Computed values

| compound | space group | case | theory | remark | result |
|---|---|---|---|---|---|
| C$_6$Cs$_2$FeLiN$_6$ | Fm-3m | - | r2SCAN | - | N(E) within ~0.4 eV of E$_F$ 0.249 states/eV per atom; spin polarization near the Fermi level -99.99 %; maximum local spin moment 0.902 Bohr magnetons |
| Ti3Co2Cu3 | P-62m | - | MACE-MPA-0 (machine-learned potential) | - | B$_0$ 128 GPa |
| NbW$_8$ | I4/mmm | biaxially strained by -1.5% in the (001) plane | GFN1-xTB (tight binding) | - | volume 17 Å3/atom |
| CdK$_2$O$_4$Ti | I-4 | applied [001]–[110] shear of +1.12% | r2SCAN | - | mean nearest-neighbor separation 2.091 Å; shortest O–neighbor distance in the first coordination shell 1.824 Å; distance from oxygen to the furthest atom in its first coordination sphere 1.826 Å |
| AuCu$_3$ | Pmm2 | - | PBEsol | doubtful | average Fermi velocity 8.586 10⁵ m/s |
| AlAs$_2$In$_4$P$_3$ | I-4m2 | - | PBEsol | - | calculated band gap 0.6 eV |
| Sn4ZnSe2Te3 | R3m | - | PBEsol | - | volume 27 Å3/atom |
| CoMoSi | F-43m | - | PBEsol+SOC | - | N(E) within ~0.2 eV of E$_F$ 1.408 states/eV per atom; maximum local spin moment 0.322 Bohr magnetons; largest magnitude of the atomic orbital moment μ$_L$ 0.012 Bohr magnetons |
| Ag2ZnSiS4 | Pc | +3% uniaxial strain along [010] | HSE06 | - | CBM effective mass 0.23 mₑ |
| C$_4$H$_9$N$_5$ | C2/c | biaxially strained by -0.5% in the (001) plane | SG4 | - | CBM effective mass 4.62 mₑ |
| Cd$_8$S$_3$SeTe$_4$ | Pm | - | HSE12s | - | calculated lowest direct band-gap energy E$_{dir}$ 0.911 eV |
| MgSSe$_2$Zn$_2$ | Cmc2$_1$ | - | PET-OMat-S (machine-learned potential) | - | frequency of the lowest Γ-point optical mode (negative values denote imaginary frequencies) 58.44 cm-1 |
| BaZrPbO5 | C2/c | -0.5% biaxial strain in the (100) plane | PBEsol | - | harmonic average of the effective mass of holes over crystal directions 0.678 mₑ; energy relative to the unstrained structure 0.663 meV atom⁻¹; mean in-plane normal stress in the tension-positive convention -0.983 GPa |
| AgBa$_2$NiSb$_2$ | P-6m2 | - | PBEsol | - | net spin moment 0.0 μ_B/atom |
| pyrite-type GeN$_2$ | - | - | PBEsol | - | calculated lowest direct band-gap energy E$_{dir}$ 2.882 eV |
| Al$_8$Cu$_3$NiRu$_4$ | Amm2 | biaxially strained by +1% in the (010) plane | r2SCAN | - | N(E) within ~0.4 eV of E$_F$ 0.320 states/eV per atom; energy relative to the unstrained structure 2.381 meV atom⁻¹; mean in-plane normal stress in the tension-positive convention 3.002 GPa |